First-principles data

| Formula | Symmetry | System | Method | Remark | top zone-centre optical mode [cm-1] |
|---|---|---|---|---|---|
| Hf3VC4 | Pmmm, No. 47 | - | PBEsol | without LO-TO splitting | 717 |
| Rb2NaTlI4 | P2/m, No. 10 | - | SevenNet-0+D3(BJ) (machine-learned potential) | without LO-TO splitting | 115 |
| LaLuAg2Cu2Zn6 | Imm2 | +0.8% biaxial strain in the (010) plane | SevenNet-l3i5 (machine-learned potential) | without LO-TO splitting | 225 |
| Mo3S5Se | P3m1, No. 156 | - | rVV10 | without LO-TO splitting | 442 |
| AlGa2NAs2 | Imm2, No. 44 | +0.75% [100] uniaxial strain | PBEsol | without LO-TO splitting | 469 |
| LaPtGe2Al | I4mm, No. 107 | at the lattice parameters of LaPtGe2Si | SevenNet-l3i5 (machine-learned potential) | without LO-TO splitting | 353 |
| IrCu | Pm-3m, No. 221 | - | PBEsol | without LO-TO splitting | 252 |
| W2HfSi2C5 | P3m1, No. 156 | - | SevenNet-l3i5 (machine-learned potential) | without LO-TO splitting | 829 |
| AgAl4 | R-3m, No. 166 | - | PET-OMAD-S (machine-learned potential) | without LO-TO splitting | 322 |
| Cu3Au-type HfPt3 | - | ε_biax = -2.25% in the (001) plane, all other strains zero | SG4 | without LO-TO splitting | 195 |
| SnGe3Si2N8 | R3m, No. 160 | - | PBEsol | without LO-TO splitting | 940 |
| ScInY2N4 | C2/m, No. 12 | - | PBEsol | without LO-TO splitting | 569 |
| RbK2LaBr6 | R3, No. 146 | - | WC | without LO-TO splitting | 163 |
| Pb2Ge2STe3 | R3m | - | r2SCAN | without LO-TO splitting | 203 |
| V3Mo3Pd2 | R32, No. 155 | - | r2SCAN | without LO-TO splitting | 263 |
| Ti2Ga3N5 | Imm2 | - | PBEsol | without LO-TO splitting | 666 |
| Ir7In | Fm-3m, No. 225 | - | HSEsol | without LO-TO splitting | 243 |
| PbTe3 | P4/mmm, No. 123 | - | PET-OMAD-S (machine-learned potential) | without LO-TO splitting | 128 |
| Sn3GeSi2 | Imm2, No. 44 | - | LDA | without LO-TO splitting | 358 |
| PdAu3 | I4/mmm | - | HSE06 | without LO-TO splitting | 164 |
| TiFeNiAl | F-43m, No. 216 | ε_biax = +4.5% in the (001) plane, all other strains zero | EAM (force field) | without LO-TO splitting | 234 |
| Mo2WSe6 | Cm, No. 8 | - | rVV10 | without LO-TO splitting | 321 |
| Mg2ZnI6 | C2/m, No. 12 | - | PET-OMat-S+D3(BJ) (machine-learned potential) | without LO-TO splitting | 256 |
| CsIrS2 | P63/mmc, No. 194 | - | PBEsol | without LO-TO splitting | 338 |